Simulation summary

orthorhombic Zr₂ZnIn₃ in Cmmm, orthorhombic, (151)-oriented surface by r²SCAN => work function Φ 4.06 eV
monoclinic AgCuSe₂ in C2/m, monoclinic, (100)-oriented surface by r2SCAN+rVV10 => work function Φ 5.45 eV
orthorhombic Pd₃Cu₅ in Cmmm, orthorhombic, (221)-oriented surface by r²SCAN => work function Φ 4.89 eV
tetragonal Zr₄Co₄Si₇ in I4/mmm, tetragonal, (501)-oriented surface, no spin by r²SCAN => work function Φ 4.21 eV